Q: What does ωB97M-V//ωB97X-D3(BJ) give for cleavage of free BH3(OH2)⁺ into BH3 and H2O with the charge remaining on BH3 (remark: not checked against measurements)?
A: The dissociation energy at 0 K is 2.89 eV.

Q: What does ωB97M-V//ωB97X-D3(BJ) give for the gas-phase dissociation Mn(O2CH)2⁺ → Mn(O2CH) + O2CH⁺ (rearranged) (remark: not checked against measurements)?
A: The dissociation energy at 0 K is 3.56 eV.